compound	space group	system	method	isotropic HFCC for ¹³C [MHz]	¹³C anisotropic hyperfine parameter b (A∥ = a + 2b) [MHz]	Voronoi atomic spin population ρ [electrons]
4H-SiC	P6₃mc	nearest-neighbor Cl_C–V_Si pair, 4H polytype, charge +1, spin 1, on the hexagonal site of Si and the quasi-cubic site of C, about Cs symmetry, nucleus: C with 4 Si at 1.88 to 1.89 Å, 2.96 Å from the atom with the most spin, mean of 2 alike	DD-PBE0 on HSE06 geometries	6.83	1.69	0.031